{"compound": "a-HfSiO4", "system": "reaction Si-O + NH3 → Si-NH2 + H-O of one molecule with one Si-O bond, at one 1.6 Å bond picked for a low transition state, with the attacked Si bonded to 4 O, and the leaving O to 2 Si at an angle of 130° to the bond", "method": "r2SCAN on r2SCAN+rVV10 geometries", "remark": "not checked against measurements; a learned potential made the glass; other bonds change too; the search is unsure in glasses with a metal", "energy of the unreacted molecule adjacent to the bond vs. the isolated molecule and guest-free glass [eV]": -1.00}
{"compound": "a-Hf2Si2O5N2", "system": "reaction Hf-N + H2 → Hf-H + H-N of one molecule with one Hf-N bond, at one 2.46 Å bond picked as typical, with the attacked Hf bonded to 5 O and 3 N, and the leaving N to 1 Si and 3 Hf at angles of 94°, 94° and 127° to the bond", "method": "r2SCAN on r2SCAN+rVV10 geometries", "remark": "not checked against measurements; a learned potential made the glass; the search is unsure in glasses with a metal", "energy of the unreacted molecule adjacent to the bond vs. the isolated molecule and guest-free glass [eV]": 1.13}
{"compound": "amorphous Zr2Al2O7", "system": "reaction Zr-O + HBr → Zr-Br + H-O of one molecule with one Zr-O bond, at one 2.19 Å bond picked as typical, with the attacked Zr bonded to 7 O, and the leaving O to 1 Al and 3 Zr at angles of 101°, 105° and 114° to the bond", "method": "r2SCAN+rVV10", "remark": "not checked against measurements; a learned potential made the glass; other bonds change too; the search is unsure in glasses with a metal", "energy of the unreacted molecule adjacent to the bond vs. the isolated molecule and guest-free glass [eV]": 4.03}
{"compound": "borosilicate glass with four B to 15 Si (modelled as Si30B8O72)", "system": "reaction B-O + H2 → B-H + H-O of one molecule with one B-O bond, at one 1.38 Å bond picked for a low product, with the attacked B bonded to 3 O, and the leaving O to 2 B at an angle of 130° to the bond", "method": "PBE0-D3(BJ) on r2SCAN+rVV10 geometries", "remark": "not checked against measurements; the glass is a bond-switching model", "energy of the unreacted molecule adjacent to the bond vs. the isolated molecule and guest-free glass [eV]": -0.12}
{"compound": "H12Si108 model of a-Si:H with 10% H", "system": "reaction Si-Si + CH3OH → Si-OCH3 + H-Si of one molecule with one Si-Si bond, at one 2.47 Å bond picked for a low transition state, with the attacked Si bonded to 4 Si, and the leaving Si to 4 Si at angles of 102°, 104° and 135° to the bond", "method": "r2SCAN on r2SCAN+rVV10 geometries", "remark": "not checked against measurements; a learned potential made the glass; other bonds change too; some cells of the glass have a lower form", "energy of the unreacted molecule adjacent to the bond vs. the isolated molecule and guest-free glass [eV]": -0.05}
{"compound": "a-ZrO2", "system": "reaction Zr-O + H2S → Zr-SH + H-O of one molecule with one Zr-O bond, at one 2.04 Å bond picked as typical, with the attacked Zr bonded to 6 O, and the leaving O to 3 Zr at angles of 106° and 142° to the bond", "method": "rev-vdW-DF2 on r2SCAN+rVV10 geometries", "remark": "not checked against measurements; a learned potential made the glass; other bonds change too; the search is unsure in glasses with a metal", "energy of the unreacted molecule adjacent to the bond vs. the isolated molecule and guest-free glass [eV]": 2.15}
{"compound": "amorphous hydrogenated carbon (a-C:H) containing 36 at.% hydrogen (C96H54 model)", "system": "reaction C=C + HCl → C(Cl)-CH of one molecule with one C=C bond, at one 1.32 Å bond picked as typical, with the attacked C bonded to 3 C, and the double bond's other C to 3 C at angles of 116° and 126° to the bond", "method": "PBE0-D3(BJ) on r2SCAN+rVV10 geometries", "remark": "not checked against measurements; the glass is a bond-switching model", "energy of the unreacted molecule adjacent to the bond vs. the isolated molecule and guest-free glass [eV]": -0.43}
{"compound": "a-ZrSiO4", "system": "reaction Si-O + NH3 → Si-NH2 + H-O of one molecule with one Si-O bond, at one 1.67 Å bond picked for a low transition state, with the attacked Si bonded to 4 O, and the leaving O to 1 Si and 2 Zr at angles of 98° and 105° to the bond", "method": "rev-vdW-DF2 on r2SCAN+rVV10 geometries", "remark": "not checked against measurements; a learned potential made the glass; other bonds change too; the search is unsure in glasses with a metal", "energy of the unreacted molecule adjacent to the bond vs. the isolated molecule and guest-free glass [eV]": -1.08}
{"compound": "porous low-k organosilicate glass (SiCOH) with two methyl groups per three Si atoms (simulated as Si27C18O45H54)", "system": "reaction Si-O + CH3OH → Si-OCH3 + H-O of one molecule with one Si-O bond, at one 1.64 Å bond picked for a low transition state, with the attacked Si bonded to 3 O and 1 C, and the leaving O to 2 Si at an angle of 128° to the bond", "method": "rev-vdW-DF2 on r2SCAN+rVV10 geometries", "remark": "not checked against measurements; the glass is a bond-switching model", "energy of the unreacted molecule adjacent to the bond vs. the isolated molecule and guest-free glass [eV]": -0.38}
{"compound": "a-LaAlO3", "system": "reaction La-O + H2 → La-H + H-O of one molecule with one La-O bond, at one 2.64 Å bond picked as typical, with the attacked La bonded to 7 O, and the leaving O to 2 Al and 1 La at angles of 92° and 113° to the bond", "method": "rev-vdW-DF2 on r2SCAN+rVV10 geometries", "remark": "not checked against measurements; a learned potential made the glass; other bonds change too; the search is unsure in glasses with a metal", "energy of the unreacted molecule adjacent to the bond vs. the isolated molecule and guest-free glass [eV]": 0.18}
{"compound": "OH-containing amorphous SiO2 (OH/Si molar ratio 1/6, cell composition Si36O75H6)", "system": "reaction Si-O + CH3OH → Si-OCH3 + H-O of one molecule with one Si-O bond, at one 1.61 Å bond picked for a low product, with the attacked Si bonded to 4 O, and the leaving O to 2 Si at an angle of 141° to the bond", "method": "r2SCAN+rVV10", "remark": "not checked against measurements; the glass is a bond-switching model", "energy of the unreacted molecule adjacent to the bond vs. the isolated molecule and guest-free glass [eV]": -0.34}
{"compound": "hydrogen-free silicon oxycarbide glass with 9 atomic percent carbon (simulated as Si42C10O64)", "system": "reaction Si-C + HBr → Si-Br + H-C of one molecule with one Si-C bond, at one 1.85 Å bond picked as typical, with the attacked Si bonded to 3 O and 1 C, and the leaving C to 4 Si at angles of 106°, 114° and 122° to the bond", "method": "rev-vdW-DF2 on r2SCAN+rVV10 geometries", "remark": "not checked against measurements; the glass is a bond-switching model", "energy of the unreacted molecule adjacent to the bond vs. the isolated molecule and guest-free glass [eV]": -0.44}